Computed values

| crystal | symmetry | system | method | remark | electron affinity (EA) [eV] | observed |
|---|---|---|---|---|---|---|
| trigonal As2 Cd1 O6 | P-31m | (11-20)-oriented surface, 4.9-Å-thick slab | AM05 | - | 5.18 | - |
| cubic Pt1 S2 | Pa-3 | (111)-oriented surface, 10.1-Å-thick slab | LDA | - | 6.08 | - |
| Sb2 Te3 | - | neutral vacant Te site (Va_Te) (6-fold site) in a sheet, supercell size: 35 atoms | PBE | doubtful | 4.37 | - |
| GaAlAsBi | R3m | (11-20) surface, 10.8 Å film | PBE+D3(BJ) | - | 4.20 | - |
| monoclinic ordered WS1.5Se0.5 | P2/m | isolated sheet, 4L | LDA | doubtful | 4.11 | - |
| trigonal Al1 As1 In1 P1 | P3m1 | (11-20)-oriented surface, 4.1-Å-thick slab | PBE+D3(BJ) | - | 3.63 | - |
| rhombohedral ordered Mg0.5Zn0.5O | R3m | (11-20)-oriented surface, 9.7-Å-thick slab | PBEsol | - | 3.69 | - |
| rhombohedral ordered In0.5Ga0.5S | R3m | isolated sheet, 2L | vdW-DF | doubtful | 4.89 | - |
| LiSbTe2 | P-3m1 | (11-20) surface, 4.3 Å film | PBEsol | - | 3.67 | - |
| AlBN2 | P3m1 | (11-20) surface, 5.7 Å film | HSEsol | - | 2.36 | - |
| orthorhombic ordered Sc0.8In0.2N | Immm | (010)-oriented surface, 6.8-Å-thick slab | PBEsol | - | 3.23 | - |
| galena (PbS) | Fm-3m | (110) surface, 12.5 Å film | HSE06 | - | 3.30 | PbS (Fm-3m): electron affinity = 4.6 eV (300 K) |
| Cd4HgTe5 | I-4 | (100) surface, 10.3 Å film | PBE0@PBE | - | 3.61 | - |
| orthorhombic ordered In0.5Ga0.5P | Pmn21 | (100)-oriented surface, 10.0-Å-thick slab | PBE+D3(BJ) | - | 4.16 | - |
| Li2TaNbO6 | R-3 | (11-20) surface, 10.3 Å film | LDA | - | 4.17 | - |
| trigonal Cs1 F6 Rb1 Sn1 | P3m1 | (11-20)-oriented surface, 6.2-Å-thick slab | PBEsol | - | 2.42 | - |
| zinc-blende MgO | - | (110)-oriented surface, 6.5-Å-thick slab | r²SCAN | - | 2.32 | MgO (Fm-3m): electron affinity = 1 eV |
| monoclinic Ga3 Se1 Te2 | C2/m | isolated sheet, 2L | PBE+D3(BJ) | - | 3.75 | - |
| SnGe2O6 | C2/c | (001) surface, 7.9 Å film | LAK | - | 5.80 | - |
| ZrTiO4 | P2/c | (001) surface, 10.2 Å film | HSE06 | - | 3.22 | - |
| Hf1 Se2 | - | Ti substitutional on Hf (Ti_Hf) in a sheet, 1 out of 12 | HSE06 | - | 4.90 | - |
| monoclinic Ge5 S1 Se2 Te2 | Cm | (010)-oriented surface, 4.0-Å-thick slab | LDA | - | 4.12 | - |
| orthorhombic ZnSiN2 | Pna21 | (100)-oriented surface, 5.3-Å-thick slab | PBE+D3(BJ) | - | 3.02 | - |
| monoclinic Al1 O4 Ta1 | C2/m | (001)-oriented surface, 18.4-Å-thick slab | PBEsol | - | 3.07 | - |